Within rev-vdW-DF2//r²SCAN+rVV10, Sn(NMe2)4 adsorbed on bare monoclinic HfO2(001) (undissociated, 0.95 molecules/nm²) (remark: not checked against measurements; the clean slab may have lower forms) is found to have an adsorption energy E_ads (negative = exothermic) of -3.70 eV.

An O atom (in ClCrO2; bonded to Cr; accepting an H bond from O; one of 2 alike) of the adsorbed product of the step O-H* + CrO2Cl2 → O-CrO2Cl* + HCl on α-cristobalite SiO₂(101) with 4.9 Q³ silanols/nm² (θ = 0.61 nm⁻²) was studied in PBEsol ΔSCF on r²SCAN+rVV10 geometries (remark: its lab check passed, but had no case like this; the product may have lower forms; less sure, as electrons probably drifted into a level that the hole pulls down), where its O 1s core-level binding energy (CLBE, from the surface's pre-adsorption vacuum level, aligned to one measured peak) equals 537.85 eV and its O 1s CLS relative to the substrate component equals -0.09 eV.

The band of the Al-O stretch of O bonded to three Al and Hf (mixed with the antisymmetric Al-O stretch of O bonded to three Al and Hf; Hf-O stretch of O bonded to three Al and Hf; one mode per cell) at the reacting site after the step HfCl4 → HfCl3* + Cl* on pristine (0001) facet of alpha-Al₂O₃ (in-plane cell area of 1.4 nm²) was studied in rev-vdW-DF2 (remark: not checked against measurements; other bonds also changed, which the equation doesn't show; the product may have lower forms), where its infrared intensity per cell for polarization perpendicular to the surface equals 66 km/mol.

One Ne atom in a-ZrSiO₄ (at one cell's bottleneck, in a ring of 2 Zr, 3 Si and 5 O atoms, centred 1.86 Å from the nearest atom of the undisturbed glass, closest contact Ne to O 2.29 Å) was studied in PBE0-D3(BJ) on r²SCAN+rVV10 geometries (remark: not checked against measurements; a learned potential made the glass), where its gas permeation barrier, taken as the maximum insertion energy along the easiest path through the glass with respect to the free gas equals 1.25 eV and its activation energy for diffusion, from the most stable site to the top of the easiest path through the glass equals 1.20 eV.